Computed values

GGA-PBEsol predicts that a Eu1 Ge1 Pt1(001) slab (space group P213, #198) (9.7 Å thick layer) has a DOS within ~0.2 eV of E_F of 2.213 states/eV per atom, a spin polarisation near the Fermi level of 79.36 % and a maximum atom-resolved spin moment of 6.799 Bohr magnetons.

GGA-PBEsol predicts that a (110) film of Ga1 Hf2 Nb1 (roughly 7 Å in thickness, outermost Ga sites occupied by In) has a DOS within ~0.2 eV of E_F of 0.985 states/eV per atom.

GGA-PBEsol gives a (10-10) film of Bi2 In1 Pd6 (ca. 13 Å thick, in the ordered crystal's own setting) a DOS within ~0.2 eV of E_F of 0.350 states/eV per atom.

HISS gives an Al2 Co3 Si1(110) slab (space group P4/mmm, #123) (5.9 Å thick layer) a DOS within ~0.2 eV of E_F of 0.204 states/eV per atom, a spin polarisation near the Fermi level of 22.63 % and a maximum atom-resolved spin moment of 1.807 Bohr magnetons.